First-principles data

formula	symmetry	system	theory	remark	result
Pb₂TiSnO₆	I4mm	(001) plane strained biaxially by +1.5%	revPBE	-	mean electron mass 0.81 m_e
CsO	Immm	+2% uniaxial strain along [001]	WC	-	calculated band gap 1.8 eV
V₃AsO₇	R3m	-	PBE+U	-	calculated gap between filled and empty bands at the mesh's k-points, which can be wider than the band gap (0 if under 0.1 eV) 1.85 eV
HfSnS4	P-4m2	-	PBEsol	-	volume 21 Å³/atom
MoNbTi2O8	C2/m	at 8 GPa	PBEsol	-	lattice constant a 9.368 Å; lattice constant b 5.767 Å; lattice constant c 4.670 Å; density 5.432 g/cm³; mean distance to the nearest neighbour 1.945 Å; shortest distance from Mo to its first shell of neighbours 1.958 Å
KCuH₂Te₂	Pm	in the KNaH₂Te₂ lattice	LDA+U	-	mean electron mass 0.29 m_e
cubic K₂PtBr₆	Fm3̄m	applied [110]–[001] shear of +2.4%	r2SCAN	-	mean distance to the nearest neighbour 2.739 Å; shortest distance from Pt to its first shell of neighbours 2.483 Å; longest distance from Pt to its first shell of neighbours 2.484 Å
ordered GaP₀.₂₅As₀.₇₅	Amm2	-	PET-OMat-S (machine-learned potential)	without LO-TO splitting	top optical phonon 324 cm-1
ordered Ba₀.₅Ca₀.₅ZrO₃	P4/mmm	-	rigid-ion Morse (force field)	-	volume 14 Å³/atom
NbSi3C2Ge2	Amm2	at 10 GPa	PBE	-	density of states within about 0.2 eV of the Fermi level 0.306 states/eV per atom
ordered Mg₀.₇₅Zn₀.₂₅Se	R3̄m	-	PBE	-	hole mass (harmonic mean over directions) 0.566 m_e
ordered In₀.₅Al₁.₅O₃	Cm	-	PBEsol	-	calculated smallest direct gap 3.243 eV